{"compound": "gallium–krypton neutral-atom pair in isolation", "system": "lowest electronic state located, positive if the negative end points away from Kr", "method": "scalar-relativistic r2SCAN", "dipole moment at a separation of 1.2 Å [D]": 4.93, "dipole moment at a separation of 1.3 Å [D]": 5.13, "dipole moment at a separation of 1.4 Å [D]": 5.23, "dipole moment at a separation of 1.5 Å [D]": 5.24, "dipole moment at a separation of 1.6 Å [D]": 5.15, "dipole moment at a separation of 1.8 Å [D]": 4.71}